[HSE06-D3(BJ)//r2SCAN+rVV10] hydroxylated monoclinic ZrO2(001), with 7.5 bridging OH per nm², reaction O-Hf(C5H5)(NMe2)2* + H2O → O-Hf(C5H5)(NMe2)(OH)* + HNMe2 (co-reactant's ligand exchange; following O-H* + HfCp(NMe2)3 → O-Hf(C5H5)(NMe2)2* + HNMe2; the grafted Hf is bonded to two O and one OH of the surface), 1.07 nm² cell (remark: r2SCAN+rVV10 missed its lab check on barriers; a higher saddle may lie on the way; the barrier may be largely the molecule's release from another site; the saddle may be that of another motion): Ea (relative to the adsorbed state) = 0.93 eV, ETS − E(separated reactants) = 0.08 eV, reverse barrier height with respect to the products in their adsorbed state = 0.73 eV
[HSE06-D3(BJ)//r2SCAN+rVV10] H-covered AlN(0001)-2×2 with N adatoms, neutral As atom on N's site, cell area 1.00 nm² (remark: includes a rearrangement of the surface; its k-points omit Γ, so the gap may be too wide): calculated gap of the thin slab with its surface states (with As in the fourth atomic layer) = 4.02 eV, highest occupied level of the slab (with As in the fourth atomic layer, relative to vacuum) = -5.79 eV, lowest unoccupied level of the slab (with As in the fourth atomic layer, relative to vacuum) = -1.78 eV, calculated band gap of the slab with surface states, As at the sixth atomic layer = 4.33 eV, highest occupied level of the slab (with As in the sixth atomic layer, relative to vacuum) = -6.12 eV, lowest unoccupied level of the slab (with As in the sixth atomic layer, relative to vacuum) = -1.79 eV
[RPBE + harmonic transition-state theory on rescaled rev-vdW-DF2 geometries and vibrations] inward diffusion of N at the Si-terminated NiSi2(111) surface, the most weakly bound atom of an adsorbed layer of 5.9 N atoms/nm² (3 per cell), with the others left on the surface, from its most stable site up to 2.58 Å deep to that 2.58 to 5.16 Å deep (remark: not checked against measurements; the layer reconstructs the surface, and other reconstructions may be lower; a whole plane shifted sideways, so it may depend on the slab's size): log₁₀ k (T = 200 °C, k in s⁻¹) = -3.4, log₁₀ k (T = 300 °C, k in s⁻¹) = -0.5, log₁₀ k (T = 400 °C, k in s⁻¹) = 1.5
[r2SCAN on r2SCAN+rVV10 geometries] amorphous SiO2 with one OH group to six Si (modelled as Si36O75H6), reaction Si-OH + H2S → Si-SH + H2O of one molecule with one Si-OH bond, lowest found in a search over such bonds (remark: the same calculation in r2SCAN+rVV10 missed its lab check on reaction energies; the glass is a bond-switching model): reaction energy (relative to the gas-phase molecule and pristine glass, by-product in the gas phase, negative if exothermic) = 0.65 eV
[RPBE//rev-vdW-DF2] the reaction SiF3I* → SiF2I* + F* on Si-terminated Mo5Si3(110) (remark: the saddle is mainly another motion than the bond's breaking): apparent activation barrier, referenced to the gas-phase reactant = 1.55 eV
[r2SCAN ΔSCF on r2SCAN+rVV10 geometries] bare Si(111), with adatoms and rest atoms (2×2), Cl atom (bonded to Si of the surface) of reacted HCl (split into Cl (on Si) and H (on Si)), adsorbed at a surface density of 0.65 × 10¹⁴ per cm² (remark: not checked against measurements; the real surface's full reconstruction is left out; other products may be lower): chemical shift ΔEb of the chlorine 2p3/2 binding energy relative to chlorine bonded to hydrogen in HCl vapour = -3.62 eV, initial-state component of the Cl 2p3/2 binding energy shift with respect to Cl bound to H in gaseous HCl = -0.31 eV, final-state contribution to the Cl 2p3/2 core-level shift relative to Cl bonded to H in gas-phase HCl = -3.31 eV
[r2SCAN+rVV10 on rev-vdW-DF2 geometries] pristine (111) facet of Ir, ordered monolayer of the phosphonic acid C6H2F5O3P (R-PO(OH)2 → RPO3H* + ½ H2, R = pentafluorophenyl), Γ = 2.62 molecules nm⁻², 1/cell (remark: not checked against measurements): φ (uncoated substrate) = 5.63 eV
[harmonic transition-state theory on r2SCAN+rVV10//rev-vdW-DF2] the reaction SiH3Cl* → SiH2Cl* + H* on Ni/Si-terminated NiSi(111) precovered with 7.8 Ni per nm², 1.16 nm² cell (remark: the same calculation in rev-vdW-DF2 missed its lab check on clean surfaces' barriers; an adsorbed state may be short-lived; the saddle is mainly another motion than the bond's breaking): common logarithm of the rate constant of the back reaction in s⁻¹ per site, at 300 °C and unit coverages = 4.0
[PBEsol on HSE06 geometries] monoclinic HfO2 (space group P21/c), W on the Hf site complexed with Sr on the Hf site (W_Hf–Sr_Hf), charge +1, spin 1/2, about C1 symmetry, nucleus: Sr with 7 O at 2.33 to 2.47 Å, part of the defect, 2.37 Å from the atom with the most spin (remark: this charge is never the stable one): CQ(⁸⁷Sr) = -66.1 MHz, site spin magnetisation (Voronoi-cell integration) = 0.018 electrons
[B3LYP-D4/C-PCM with no outer waters] aqueous [TiF(OH)(H2O)4]⁺, octahedral, doublet: maximum harmonic vibrational wavenumber = 3852 cm-1
[r2SCAN on HSE06 geometries] low quartz (SiO2), missing O atom complexed with S on the O site (v_O–S_O), charge +1, spin 1/2, about C1 symmetry, nucleus: S with 2 Si at 2.10 Å, part of the defect, 2.1 Å from the atom with the most spin (remark: this charge is never the stable one; the isotropic part lacks core polarization): A_iso(³³S) = 67.4 MHz, b(³³S) [A∥ = a + 2b] = 10.4 MHz
[HSE] GaN, Mg on the Ga site complexed with Fe on the Ga site (Mg_Ga–Fe_Ga), charge -1, spin 5/2, about Cs symmetry, nucleus: Ga with 4 N at 1.91 to 1.96 Å, 3.21 Å from the atom with the most spin, mean of 2 alike (remark: the isotropic part lacks core polarization): gallium-69 hyperfine parameter along the principal axis of weakest coupling = 5.31 MHz, middle principal value of A(⁶⁹Ga) by magnitude = 6.04 MHz, ⁶⁹Ga A-tensor eigenvalue of largest magnitude = 8.26 MHz
[RPBE ΔSCF on r2SCAN+rVV10 geometries] pristine copper (100) substrate, N atom (bonded to N, and to 2 Cu of the surface) of intact adsorbed N2O, adsorbed at a surface density of 0.99 × 10¹⁴ per cm² (remark: at best metastable, as a reacted form is lower): N 1s core-level binding energy (CLBE, Fermi-level reference, aligned to one measured peak) = 397.32 eV
[optB88-vdW//rev-vdW-DF2] the reaction MoCp2* → Mo(cyclo[CCHCHCHCH])(Cp)* + H* on Si-terminated hexagonal MoSi2(10-11) (remark: this method puts whole depositions too far uphill; the surface itself rearranges): reaction energy for separately adsorbed reactants and products = -0.28 eV
[r2SCAN+rVV10//rev-vdW-DF2] Ni(CO)4 adsorbed on Ni-terminated δ-Ni2Si(100) (axes b < a < c) precovered with 22.9 Ni per nm², supercell area of 1.05 nm² (remark: the same calculation in rev-vdW-DF2 missed its lab check on clean surfaces; may include the slab's own magnetism; it may split as it lands): adsorption energy (negative values indicate binding) = -3.35 eV
[r²SCAN] GaSb (F-43m) with Se on 3.12% of the Sb sites (5.5×10²⁰ cm⁻³), periodic array of neutral dopants, at the undoped r2SCAN+rVV10 lattice, no spin-orbit coupling (remark: the same calculation in HSE06 missed its lab check): Burstein–Moss shift of the undoped host at the same electron concentration in the rigid-band approximation = 0.592 eV, optical effective mass m*_opt from rigidly filling the undoped host's conduction band with as many electrons = 0.171 m_0, unscreened plasma energy of the undoped host in the rigid-band approximation at the same electron concentration = 2.11 eV
[DD-PBE0 on HSE06 geometries] HfZrO4 (space group Pc), Co on the Hf site (Co_Hf), polar orthorhombic phase, Hf and Zr in alternate (001) planes, charge 0, spin 5/2, about C1 symmetry, nucleus: Hf with 7 O at 2.01 to 2.35 Å, 3.97 Å from the atom with the most spin (remark: hardly checked against measurements for such a metal; a lower, rearranged state exists; the isotropic part lacks core polarization): Hf-177 isotropic HFCC = -2.19 MHz, axial part (A∥ − A_iso)/2 of the ¹⁷⁷Hf hyperfine tensor = -0.05 MHz
[transition-state theory on r2SCAN+rVV10 with PBEsol's prefactor] single palladium adatom at an A-type step, with its square microfacet, on Ti(0001) (remark: this method missed its lab check on barriers): single-path rate of terrace migration by hopping at 25 °C = 5.3e+09 s⁻¹, single-path rate of terrace migration by hopping at 100 °C = 1.8e+10 s⁻¹, single-path rate of terrace migration by hopping at 250 °C = 7.1e+10 s⁻¹
[HSE] a Ga vacancy near the interface of SiO2 on GaN(1-100), 1.5 Å into the GaN from interface 2, at a site bonded to 4 N (remark: one site in one model): net spin polarization N↑ − N↓ in charge state 0 = 3 μB, shortest N–N internuclear distance across the vacancy with defect charge q = 0 = 3.51 Å, largest Hirshfeld atomic magnetic moment, on N, in charge state 0 = 0.76 μB
[optB88-vdW on rev-vdW-DF2 geometries] bare Pt(111), ordered monolayer of the carboxylic acid C11H5F17O2 (R-COOH → RCOO* + ½ H2, R = 1H,1H,2H,2H-perfluorodecyl), 3 molecules per nm², 1 per cell (remark: this kind of calculation missed its lab check; such changes were mostly too negative; noisy by about 0.05 eV): Φ_coated − Φ_uncoated = -0.01 eV
[r2SCAN+rVV10] clean InN(0001) surface with indium adatoms in a (2×2) arrangement, reaction CH4(g) → CH3* + H* (dissociative adsorption; CH3 goes to the In rest atom and H to the In adatom) at an adatom and the nearest rest atom (bare In and bare In), 1.30 nm² supercell (remark: its electronic state is in doubt; the path was followed in a higher electronic state): zero-point energy correction to the reaction energy from the separated reactants to the product = -0.08 eV
[ωB97X-D3(BJ)] product complex of the gas-phase silylation Cu(iPr-amd) + SiH2Cl2 → Cu(SiHCl2) + HiPr-amd, singlet; HiPr-amd: N,N'-diisopropylacetamidine, iPr-amd: N,N'-diisopropylacetamidinate: distance between the H and N atoms that become bonded in the reaction = 1.01 Å, Mayer bond order of the H–N bond formed in the reaction = 0.98
[LC-ωPBE-D3(BJ)/SMD//B3LYP-D4] Si–Si bond of the Si cluster SiH2(SiH3)–SiH3 oxidized by aqueous H2O2 in the presence of H3O⁺, 1 mol dm⁻³ preassociated etchant, 3 further water molecules treated explicitly, oxidation in one elementary step (remark: this method missed its lab check; the change with temperature is unreliable): log10 of the pseudo-first-order Eyring rate constant per bond in s⁻¹ at 80 °C and 1 mol/L preassociated etchant = -10.0
[ωB97X-D3(BJ)] gaseous Ti(NMe2)3(SMe)⁻, doublet, anion of: tris(dimethylamido)(methanethiolato)titanium: zero-point energy = 7.660 eV
[r2SCAN ΔSCF] InP, S on the P site complexed with a P-on-In antisite (S_P–P_In), charge +1, atom: In with 1 S at 2.52 Å and 3 P at 2.53 to 2.55 Å, 2.5 Å from the defect (remark: such values missed their lab check, which had only other elements; one k-point can split like atoms by about 0.3 eV): EB(In 3d) − EB(In 3d, perfect crystal) = 0.33 eV, initial-state contribution to the In 3d core-level shift relative to the perfect crystal = 0.27 eV, screening contribution to the In 3d binding-energy shift with respect to the pristine crystal = 0.06 eV
[one-shot HSE06 on r2SCAN+rVV10 orbitals and geometries] free-standing SnO2(110) thin film (rutile, P42/mnm, 4 cation layers), 2×1 in-plane cell, 2 excess O bonded as peroxide on each of the two surfaces per 43 Å² (remark: not checked against measurements; the k-mesh can miss a band edge): electron affinity from the bulk CBM, averaged over both surfaces = 6.55 eV
[RPBE//r2SCAN+rVV10] 4H-SiC(0001), with one OH on each top Si atom, reaction O-H* + InMe3 → O-InMe2* + CH4 (first ligand exchange), 0.98 nm² cell (remark: r2SCAN+rVV10 missed its lab check on barriers; on the hexagonally stacked one of this polytype's two terraces): forward barrier from the adsorbed state = 0.81 eV, barrier height measured from the separated reactants = 1.16 eV, back-reaction barrier from the surface-bound products = 1.87 eV, effective barrier with desorption included (largest climb from any state to a later one along the reaction path) = 1.16 eV
[r2SCAN+rVV10//rev-vdW-DF2] MoO2Br2 adsorbed on Mo(321) precovered with 10.8 O per nm², 1.11 nm² cell (remark: the same calculation in rev-vdW-DF2 missed its lab check on clean surfaces; the layer rearranges into a higher form than its reference, and a lower one may exist; an adsorbed state may be short-lived; it may split as it lands): adsorption energy penalty vs. the clean surface (positive = weaker binding) = 3.19 eV
[PBEsol with a finer k-mesh on r2SCAN+rVV10 geometries] ferroelectric o-phase (Pca21) ZrO2 (001) layer between two grounded W (110) contacts, 8-cation-layer film, bcc W coherently strained to the film, atomically sharp interfaces, monodomain, polarization referenced to cubic fluorite, top interface: −1/2 O and +1/2 N per outermost cation, polarization toward the top interface (remark: the same calculation in HSE06 missed its lab check): EC − EF at the interface that the polarisation points away from = 1.28 eV, Schottky barrier for electrons ΦBn (P toward the contact) = 1.12 eV, hole barrier Φh at the interface with negative bound polarization charge = 2.58 eV, Schottky barrier for holes ΦBp (P toward the contact) = 2.74 eV
[binary-encounter-Bethe (BEB) theory on G0W0 levels//ωB97X-D3(BJ)] gaseous Mo(tBu)F5, name: (tert-butyl)pentafluoromolybdenum (remark: not checked against measurements): electron-impact TICS at 100 eV = 20.9 Å², electron-impact TICS at 200 eV = 18.1 Å², electron-impact TICS at 500 eV = 11.4 Å², electron-impact TICS at 1000 eV = 7.12 Å²
[r²SCAN] GaAs, Ge diffusing interstitially, path: the lowest for long-range travel, charge 0 (remark: it may have changed its form; this method missed its lab check): activation energy for migration in the most favorable orientation, (001) biaxial strain of -2% = 0.996 eV
[HISS] F-doped amorphous Ga-Zn-O (one F_O, Ga:Zn = 1:5), on a threefold-coordinated O site with Ga (1.82, 1.84 Å) and Zn (1.98 Å) neighbors in the pristine host (remark: a learned potential made the glass; not checked against measurements; one site in one model): Fermi level, counted upwards from the conduction band minimum, at which the ion takes two electrons and parts into a neutral O vacancy and a distant ion (charge +1) = 0.08 eV